Computed values

vdW-DF3-opt2 run on Sr3Ca3Ga4As8 in C2 finished: atomic volume = 25 Å3/atom
r²SCAN run on NiPtCo2Cu2 in P4/mmm finished: D(E) averaged from about 0.4 eV below to about 0.4 eV above EF = 0.821 states/eV per atom, spin polarization near EF = -54.09 %, maximum atom-resolved spin moment = 2.057 Bohr magnetons
GGA-PBEsol run on ZnCaSrTe3 in Cmcm finished: atomic volume = 30 Å3/atom
r²SCAN run on ordered Mg0.5Zn0.5Se in P-4m2, m/n superlattice, m = 3, n = 3 finished: directionally averaged lattice thermal conductivity κL at room temperature = 12.52 W/m·K, phonon thermal conductivity perpendicular to the c-axis at room temperature = 14.17 W/m·K, lattice thermal conductivity κL along c at room temperature = 9.224 W/m·K, mean phonon thermal conductivity κph at room temperature, excluding phonon-isotope scattering = 13.29 W/m·K